| Formula | Case | Theory | Remark | Result |
|---|---|---|---|---|
| Mn_3 on Mo(110)-(2×1)-O (0.5 ML, threefold hollow sites) | lowest-energy configuration found, surface reaction allowed | r²SCAN+rVV10 | it reacts with the surface, and a lower structure may well be missing | smallest Mn-Mn separation within the cluster 2.67 Å; shortest interatomic distance to O in the surface 1.85 Å; net Bader charge of the cluster 2.76 e; net spin magnetisation of the cluster by Hirshfeld partitioning 4.5 μ_B; E_adh (vs. isolated cluster at its as-adsorbed geometry, positive if bound) 7.98 eV |
| Mn_6/β-Mo₂N(001) (bare surface) | most favorable lying-down configuration | DFT-PBEsol | - | smallest Mn-Mn separation within the cluster 2.45 Å; shortest interatomic distance to N in the surface 1.89 Å; net Bader charge of the cluster 0.95 e; net spin magnetisation of the cluster by Hirshfeld partitioning 8.2 μ_B; E_adh (vs. isolated cluster at its as-adsorbed geometry, positive if bound) 15.83 eV |